First-principles data

With HSE12s+SOC, we obtain for a (110) slab of InPt2Sc (≈7 Å thick, In → Al substitution at the outermost In sites) a calculated band gap of 0.0 eV.
With DFT (r2SCAN), we obtain for a neutral Ar interstitial (Ar_{i}) in Al3TiHf12 (P4/mmm, No. 123) (32 atoms per supercell) a largest displacement magnitude among host-lattice atoms of 0.594 Å.
With r2SCAN+rVV10, we obtain for a substitutional Li impurity at the Cu site (Li_{Cu}) in CuPt3Ca2 (R-3m, No. 166) (1/4 substitution) a DOS near E_F (about ±0.4 eV) of 0.452 states/eV per atom.
With DFT (LDA), we obtain for Zn2Cd3S3Te2 (I-4m2, No. 119) (remark: doubtful: it includes the strain energy of another functional's geometry) an E_form of -0.5 eV per atom.
With MACE-MPA-0+D3(BJ) (machine-learned potential), we obtain for a substitutional As impurity at the P site (As_{P}) (site 1 of 2) in BaGe7P12 (R-3, No. 148) (1/24 substitution) a substitution energy E_sub of 0.1 eV.
With hybrid DFT (HSE06), we obtain for a (11-20) slab of LaCsTe2 (R-3m, No. 166) (7.0 Å thin film) an E_vac − E_VBM of 4.3 eV.
Calculations on Cu2Pd7 (C2/m, No. 12) with DFT (r2SCAN) yield a DOS near E_F (about ±0.4 eV) of 1.210 states/eV per atom, a Hill-averaged shear modulus G_H of 50.64 GPa, a polycrystalline Young's modulus (Hill) of 138.9 GPa, a VRH Poisson's ratio of 0.371, a longitudinal acoustic velocity (polycrystalline average) of 4.676 km s⁻¹ and a polycrystalline shear wave velocity of 2.115 km s⁻¹.
With hybrid DFT (HSE06), we obtain for InSrClBr2 (P2_1/m, No. 11) a unit-cell parameter a of 7.803 Å, a b-axis lattice constant of 4.754 Å and a c of 9.606 Å.